Computed values

| Compound | Space group | Method | Lutetium 5d density of states at the Fermi energy per eV per lutetium atom | Lutetium 4f density of states at the Fermi energy per eV per lutetium atom | Germanium 4s density of states at the Fermi energy per eV per germanium atom | Germanium 4p density of states at the Fermi energy per eV per germanium atom | Carbon 2p density of states at the Fermi energy per eV per carbon atom |
|---|---|---|---|---|---|---|---|
| Lu5Ge3C | P63/mcm | r²SCAN | 0.62 | 0.009 | 0.009 | 0.54 | 0.66 |